First-principles data

Bi$_2$Se$_2$Te (R3m, No. 160), 2D sheet, 1-layer-thick film / HSE06+D3 / mean distance to the nearest neighbour 2.960 Å / height between the outermost atoms 7.081 Å / lattice constant a 4.200 Å
intermetallic CrPd$_5$Au$_6$(0 0 1) (Immm, No. 71), 11.9 Å slab / r2SCAN meta-GGA (remark: not the ground state) / mean distance to the nearest neighbour 2.791 Å / distance between the film's outermost nuclei 10.04 Å / shortest distance between two atoms 2.749 Å
RbNiInCl₆ (P312, #149), (112̄0) surface, 12.7 Å film / HSE06 hybrid DFT / mean distance to the nearest neighbour 2.483 Å / distance between the film's outermost nuclei 12.49 Å / shortest distance between two atoms 2.212 Å
intermetallic Ir$_4$Rh(10-11) (R-3m, No. 166), 4.7 Å slab / r2SCAN meta-GGA / mean distance to the nearest neighbour 2.560 Å / distance between the film's outermost nuclei 4.162 Å / shortest distance between two atoms 2.518 Å